Computed values

When orthorhombic MgLaScPt2 [F222] is calculated with HSE12s, the mean atomic volume is 22.0 Å^3/atom.
We ran PBEsol on TiAlSiN [P6<sub>3</sub>mc] and found that its mean atomic volume is 11.9 Å^3/atom.
When MnPSe [Pmn2<sub>1</sub>] is calculated with PBEsol, the mean atomic volume is 14.0 Å^3/atom.
When As<sub>4</sub>Se<sub>3</sub> [R-3m] (external pressure of 4.5 GPa) is calculated with HSE06+D3(BJ), the mean atomic volume is 19.7 Å^3/atom.